crystal, system, method, remark, result
F on O's site in amorphous InGaZnO4 of low density (5.53 g/cm³), "at an O site originally bonded to Ga at 1.81 Å, Ga at 1.90 Å, In at 2.14 Å, Fermi level at the conduction band minimum, against ½F2 and ½O2", DD-PBE0, a learned potential made the glass; not checked against measurements; one site in one model, "defect formation energy, q = +1 -0.72 eV"
a-In-Ga-O (In:Ga = 2:1) containing an O_i defect, "relative to (1/2)O₂ with E_F at the CB minimum, site whose relaxed q = 0 state is a peroxy group, bonds in Å: first O to Ga 1.90 and In 2.28, second O to Ga 1.89 and In 2.48", r²SCAN, "a learned potential made the glass; not checked against measurements, and a related check on crystals missed; a single hole may be bound too weakly; one site in one model; a lower form of another sort isn't counted", "defect formation energy, q = -1 0.29 eV"
adsorbed Ti(NH₂)F₄ on N/Ti-terminated TiN(100), -, rev-vdW-DF2, this method missed its lab check, "E_form using solid Ti and HF, NH₃ and H₂ gases as references -9.56 eV"
peroxy linkage formed by self-trapped holes (charge state +2) in an amorphous oxide of In and Zn in the atomic ratio 1:2, "on atoms within a few Å of an O site at the top of the valence band, originally bonded to Zn at 1.99 Å, In at 2.12 Å, In at 2.41 Å, Zn at 2.49 Å, Fermi level at the conduction band minimum, against the perfect film", r²SCAN, "a learned potential made the glass; not checked against measurements, and a related check on crystals missed; one site in one model; the holes would rather be in the valence band", "defect formation energy, q = +2 2.19 eV"